[PBE] TiMnOsSi (space group F-43m): largest atomic moment = 0.88 μB, magnetisation = 0.19 T, size of the spin polarisation at Fermi level = 63 %, lead of parallel spins over the best other order = 3 meV per magnetic atom
[r2SCAN+U] Mo2RbF7 (space group Fm-3m): largest atomic moment = 1.76 μB, magnetisation = 0.00 T, lead of parallel spins over the best other order = -90 meV per magnetic atom
[r²SCAN] uraninite (uranium dioxide): largest atomic moment = 1.66 μB, magnetisation = 0.00 T, lead of parallel spins over the best other order = -8 meV per magnetic atom; vs measured: ordered moment 1.8 μB (for U, neutron diffraction)
[r2SCAN+rVV10] FeCuK2Cl6 (space group C2/m): largest atomic moment = 3.79 μB, magnetisation = 0.00 T, size of the spin polarisation at Fermi level = 0.0 %, lead of parallel spins over the best other order = -67 meV per magnetic atom
[r²SCAN] PbMgGd (space group I4/mmm): largest atomic moment = 7.22 μB, magnetisation = 0.00 T, size of the spin polarisation at Fermi level = 0.0 %, lead of parallel spins over the best other order = -24.7 meV per magnetic atom
[r²SCAN] PtNiCo2 (space group Imma): largest atomic moment = 2.06 μB, magnetisation = 1.19 T, size of the spin polarisation at Fermi level = 61 %, lead of parallel spins over the best other order = 131 meV per magnetic atom
[r²SCAN] GdSr2TlTe4 (space group I4/mmm): largest atomic moment = 7.04 μB, magnetisation = 0.00 T, lead of parallel spins over the best other order = -6 meV per magnetic atom
[r²SCAN] Li8GdAg (space group P4/mmm): largest atomic moment = 7.43 μB, magnetisation = 0.00 T, size of the spin polarisation at Fermi level = 0.0 %, lead of parallel spins over the best other order = -10 meV per magnetic atom
[r²SCAN] NiCuF4 (space group P-421m): largest atomic moment = 1.69 μB, magnetisation = 0.00 T, lead of parallel spins over the best other order = -25 meV per magnetic atom
[r²SCAN] ZnCo2Sc (space group Fm-3m): largest atomic moment = 1.08 μB, magnetisation = 0.00 T, size of the spin polarisation at Fermi level = 0.0 %, lead of parallel spins over the best other order = -61.7 meV per magnetic atom
[r2SCAN+U] Ni2O3 (space group R-3c): largest atomic moment = 1.17 μB, magnetisation = 0.51 T, size of the spin polarisation at Fermi level = 100 %, lead of parallel spins over the best other order = 47.4 meV per magnetic atom
[r²SCAN] nickel hydride (space group Pm-3m): largest atomic moment = 0.31 μB, magnetisation = 0.23 T, size of the spin polarisation at Fermi level = 61 %, lead of parallel spins over the best other order = 14 meV per magnetic atom
[r2SCAN+rVV10] FeGa4N5 (space group I-4m2): largest atomic moment = 3.38 μB, magnetisation = 0.00 T, lead of parallel spins over the best other order = -568 meV per magnetic atom
[r²SCAN] KPdIrF7 (space group C2/c): largest atomic moment = 1.32 μB, magnetisation = 0.00 T, lead of parallel spins over the best other order = -20 meV per magnetic atom
[r2SCAN+U] CoHgRb2F6 (space group Fm-3m): largest atomic moment = 2.62 μB, magnetisation = 0.00 T, lead of parallel spins over the best other order = -9 meV per magnetic atom
[r²SCAN] MoNp2O7 (space group Cmcm) (remark: the magnetic order is undecided): largest atomic moment = 2.67 μB, magnetisation = 0.45 T